According to OFR2, HfTiPt9In (space group #139) has an average DOS within approximately ±0.4 eV of the Fermi level of 0.414 states/eV per atom.
According to PBEsol, the Se_S defect in La2BiS (space group #166) (doped with 14.3% selenium) has an average DOS within approximately ±0.4 eV of the Fermi level of 0.468 states/eV per atom.
According to LDA, Cu substituting for Pt in orthorhombic PtSi (space group Pnma) (6.25% Cu) has an average DOS within approximately ±0.4 eV of the Fermi level of 0.266 states/eV per atom.
At the HSE06 level, Pd8AuSn6 (space group #148) shows an average DOS within approximately ±0.4 eV of the Fermi level of 0.326 states/eV per atom.